First-principles data

PBE predicts that a sheet of Zn2PbGeO4 (remark: doubtful) has a conduction band minimum below the vacuum level of 2.5 eV.
r2SCAN+rVV10 gives a 2D form of Ga₂AlIn₃Se₄Te₂ (remark: doubtful) a conduction band minimum below the vacuum level of 3.7 eV.
PBEsol gives the (0001) surface of rhombohedral Sb (R-3m) (3.7 Å film) a conduction band minimum below the vacuum level of 4.2 eV.
HSE06@PBE gives a (100) film of Al2O3 (about 12 Å thick) a conduction band minimum below the vacuum level of 2.1 eV.
PBE gives SnMgS₂ (110) (P4/mmm) (11.2 Å thick layer) a conduction band minimum below the vacuum level of 3.4 eV.
PBEsol gives zincblende cadmium(II) oxide (110) (10.8 Å thick layer) a conduction band minimum below the vacuum level of 5.4 eV.
rSCAN predicts that the (101) surface of HfO2 (P42/nmc) (11.7 Å film) has a conduction band minimum below the vacuum level of 2.4 eV. In the lab, HfO2 (phase not stated) shows an electron affinity of 2.5 eV.
PBE+D3(BJ) predicts that a sheet of Zn2AsBr (R3m) (1 layer) has a conduction band minimum below the vacuum level of 4.0 eV.
WC gives silver indium telluride (110) (I4̄2d) (9.1 Å thick layer) a conduction band minimum below the vacuum level of 4.1 eV.
PBE+U gives ordered Hf₀.₅Ti₀.₅O₂ (010) (P2₁2₁2) (5.1 Å thick layer) a conduction band minimum below the vacuum level of 3.4 eV.
HSE06@PBE predicts that a film, in (111) orientation, of cadmium(II) fluoride (roughly 10 angstroms thick) has a conduction band minimum below the vacuum level of 4.9 eV.
r2SCAN predicts that a film, in (001) orientation, of zirconium germanate (~10 Å thick, outermost O replaced by S) has a conduction band minimum below the vacuum level of 4.8 eV.
PBE predicts that GaIn₂P₃ (100) (I4̄m2) (6.1 Å thick layer) has a conduction band minimum below the vacuum level of 4.6 eV.
PBEsol gives titanium orthosilicate (001) (P2/c) (4.5 Å thick layer) a conduction band minimum below the vacuum level of 4.4 eV.
SCAN predicts that the (001) surface of MgGeO2 (Pnma) (15.1 Å film) has a conduction band minimum below the vacuum level of 3.7 eV.
PBE gives the (0001) surface of α-Ga2O3 (R-3c) (6.8 Å film) a conduction band minimum below the vacuum level of 4.2 eV. In the lab, Ga2O3 (C2/m) shows an electron affinity of 4 eV (approximate).
r2SCAN gives a 2D form of SnGeSb₄Se₈ (remark: doubtful) a conduction band minimum below the vacuum level of 5.4 eV.
SCAN predicts that a 2D form of 3R-molybdenum diselenide (R3m) (2 layers thick) (remark: doubtful) has a conduction band minimum below the vacuum level of 4.1 eV.
r2SCAN predicts that ordered Sc₀.₅Al₀.₅N (010) (Pna2₁) (3.4 Å thick layer) has a conduction band minimum below the vacuum level of 2.0 eV.
HSE06@PBE predicts that α-quartz silicon dioxide (0001) (P3₂21) (5.5 Å thick layer) has a conduction band minimum below the vacuum level of 4.2 eV. Experimentally, SiO2 (amorphous) has an electron affinity of 0.9 eV (300 K, approximate).
PBEsol gives Al₅P₃N₂ (112̄0) (R3m) (5.4 Å thick layer) a conduction band minimum below the vacuum level of 4.6 eV.
r2SCAN gives magnesium metagermanate (001) (C2/m) (11.5 Å thick layer) a conduction band minimum below the vacuum level of 4.7 eV.
PW91 predicts that Mg₂AsI (112̄0) (R3m) (4.5 Å thick layer) has a conduction band minimum below the vacuum level of 3.4 eV.
PBEsol gives boron nitride (110) (F4̄3m) (6.4 Å thick layer) a conduction band minimum below the vacuum level of 4.5 eV. Experimentally, BN (cubic, F-43m) has an electron affinity of -0.3 eV.
PBE gives the (010) surface of In3Al2P4Sb (Cm) (4.1 Å film) a conduction band minimum below the vacuum level of 3.9 eV.
B3LYP predicts that wolframite-type scandium tantalate (010) (5.7 Å thick layer) has a conduction band minimum below the vacuum level of 2.5 eV.
r2SCAN+D3(BJ) gives a sheet of SnGeS2Se2 (P2/m) (3 layers) a conduction band minimum below the vacuum level of 5.6 eV.
BLYP gives a film, in (100) orientation, of zirconium dioxide (roughly 9 angstroms thick) a conduction band minimum below the vacuum level of 2.1 eV.
PBE+D3(BJ) gives a 2D form of ZrHf₂Se₆ (C2/m) (2 layers thick) a conduction band minimum below the vacuum level of 5.1 eV.
revPBE gives TlCuSe₂ (110) (I4̄2d) (4.1 Å thick layer) a conduction band minimum below the vacuum level of 4.4 eV.
LAK gives Al₂GaAsSb₂ (112̄0) (P3m1) (4.3 Å thick layer) a conduction band minimum below the vacuum level of 3.5 eV.
PW91 gives Ba₆SiGeI₄ (010) (Fdd2) (3.6 Å thick layer) a conduction band minimum below the vacuum level of 1.0 eV.